DFT results

Formula & Space group & Case & Theory & Remark & Result & observed \\
\hline
CaTiN$_{2}$ & P-6m2 & - & r²SCAN & - & ΔH$_{f}$ -1.06 eV per atom & - \\
D022 Mn$_{3}$Ga & - & - & GGA-PBEsol & - & net magnetic moment μ 0.40 μ_B/atom & saturation moment per atom 0.1 μB (D0_22) \\
InGaAlN$_{3}$ & Cmc2$_{1}$ & biaxial ε$_{∥}$ = +1%, (010) plane & CHGNet 0.3.0 (machine-learned potential) & - & strain energy E$_{s}$ 1.629 meV atom⁻¹; mean in-plane stress σ$_{∥}$ (positive = tensile) 2.123 GPa & - \\
ScCdInO$_{4}$ & R3m & at p = 6 GPa & PET-MAD-S 1.6 (machine-learned potential) & - & average volume per atom 13.2 Å^3/atom & - \\
ZrSSe & P-3m1 & - & GFN1-xTB (tight binding) & doubtful: it relaxed to a cell whose proportions differ from the given one's by over 8% & average volume per atom 22.5 Å^3/atom & - \\
Pb$_{3}$HfNb$_{2}$O$_{9}$ & P4/mmm & at p = 10 GPa & r²SCAN & - & electronic density of states near the Fermi level (within about 0.4 eV) 0.271 states/eV per atom & - \\
CdZn$_{2}$Sc$_{2}$O$_{6}$ & R3m & - & SevenNet-0 (machine-learned potential) & - & average volume per atom 13.3 Å^3/atom & - \\
In$_{2}$Ga$_{3}$As$_{5}$ & R3m & - & GGA-PBE & - & lattice constant a 4.193 Å; unit-cell parameter c 51.43 Å; crystallographic density D$_{x}$ 5.174 g/cm^3; average nearest-neighbor distance 2.535 Å; distance from indium to the closest atom in its first coordination shell 2.616 Å; maximum distance from In to its first-shell neighbors 2.674 Å & - \\